When the reaction O-H* + Ru(EtCp)2 → O-Ru(EtCp)* + EtCpH (Ru(EtCp)2 = bis(ethylcyclopentadienyl)ruthenium) at a full inhibitor layer of acetylacetone (enol) (bound by Hacac + OH* → C5H7O2* + H2O; 2.0 per nm²), less one molecule per cell, on amorphous TiO2 with 4.1 OH per nm² (1.46 nm² cell) is calculated with ωB97M-V//r2SCAN+rVV10 (remark: not checked against measurements; one patch of a glass that a learned potential made), the transition-state energy (relative to the separated reactants) is 1.82 eV, the activation barrier (from the adsorbed state) is 2.91 eV, the reaction energy (from the separated reactants to the adsorbed products) is 0.52 eV and the reaction energy (from the separated reactants to the separated products) is 1.50 eV.
When the reaction C3H9Si* + H2O → C3H10OSi + H* at a full inhibitor layer of (dimethylamino)trimethylsilane (bound by SiMe3(NMe2) + H* → SiC3H9* + C2H7N; 2.5 per nm²) on non-crystalline HfO2 with 6.7 surface OH groups per square nanometer (1.19 nm² supercell, gas pressure 10 Pa) is calculated with transition-state theory on optB88-vdW//r2SCAN+rVV10 (remark: r2SCAN+rVV10 missed its lab check on layers' densities and losses; a higher saddle may lie on the way; one patch of a glass that a learned potential made; with estimated vibrations), the log10 of the net rate per site in s⁻¹, ignoring competing reactions (150 °C) is -9.7, the log10 of the net rate per site in s⁻¹, ignoring competing reactions (250 °C) is -7.8, the log10 of the net rate per site in s⁻¹, ignoring competing reactions (350 °C) is -6.4 and the log10 of the net rate per site in s⁻¹, ignoring competing reactions (450 °C) is -5.5.
We ran rev-vdW-DF2 on a (101) slab of HfSi (hafnium monosilicide) (Pnma, No. 62) (outer planes as cut: Hf/Hf/HfSi/Si at depths of 0.0/0.4/1.5/1.9 Å, axes: 6.9 × 3.8 × 5.2 Å) (remark: not checked against measurements) and found that its work function is 4.0 eV.
When the reaction Si-O + H2O → Si-OH + H-O of one molecule with one Si-O bond in non-crystalline Al2SiO5 (single reaction site chosen for low E_product, 1.61 Å bond, first shell of attacked Si: 4 O, of leaving O: 1 Si and 1 Al, θ(Si–O–Al) = 113°) is calculated with PBE0-D3(BJ) on r2SCAN+rVV10 geometries (remark: a learned potential made the glass; the highest of 2 saddles; a higher saddle may lie on the way), the computed gap of the cell at Γ (at the transition state) is 6.53 eV.